| Formula | Symmetry | System | Theory | Largest local d moment surviving at long times in the paramagnet [Bohr magnetons] | Highest instantaneous on-site magnetic moment of the d electrons [Bohr magnetons] |
|---|---|---|---|---|---|
| Co₂RhFe₃ | P4/mmm | neutral Rh vacancy, 24-atom host supercell | PBEsol+DMFT | 2.651 | 2.849 |